DFT results

With r2SCAN+rVV10 with HSE06 band edges, we obtain for a PtSi(100) contact to Te2SO7(110) (remark: this method failed a lab check: a barrier's change between two metals on one substrate) an n-type SBH of 2.01 eV and a p-type SBH of 2.82 eV.

With r2SCAN+rVV10 with HSE06 band edges, we obtain for Ru(0001) bonded to CaMoO4(001) an n-type SBH of 0.904 eV.

Calculations on the Hf2S(10-10)/Te2SO7(010) interface with r2SCAN+rVV10 (remark: this method failed a lab check: work of separation) yield a W_sep of 0.864 J/m^2.

Calculations on the TiTe2(0001)/LaNbO4(110) interface with r2SCAN+rVV10 yield a smallest cross-interface atomic separation of 3.09 angstrom and a potential step due to the interface dipole of 0.360 eV.

Calculations on TaOs [No. 51] with r2SCAN meta-GGA yield an elastic shear modulus of 111 GPa and an E-modulus of 298 GPa.

Calculations on the LaRh(010)/cubic LaAlO3(110) interface with r2SCAN+rVV10 (remark: this method failed a lab check: work of separation) yield a W_sep of 1.05 J/m^2.

Calculations on a Nb(100) contact to hexagonal Si3N4(10-10), fit 3 with r2SCAN+rVV10 with HSE06 band edges (remark: this method failed a lab check: a barrier's change between two metals on one substrate) yield an n-type SBH of 3.06 eV and a p-type SBH of 2.73 eV.

With r2SCAN+rVV10, we obtain for the RbCl(110)/SrAl4O7(001) interface a W_sep of 0.846 J/m^2, a smallest cross-interface atomic separation of 2.29 angstrom and a potential step due to the interface dipole of -1.50 eV.